* pristine Rh(111), F atom (bonded to 3 Rh of the surface; one of 2 alike) of reacted NF3 (split into N (on Rh) and 3 × F (on Rh)), 1.01 nm⁻² coverage: r2SCAN+rVV10 (remark: other products may be lower) minimum F–Rh bond distance to the substrate 2.18 Å, distance from F to the farthest surface Rh atom bonded to it 2.27 Å, height z (z = 0 at the top heavy atom of the adsorbate-free surface) 1.6 Å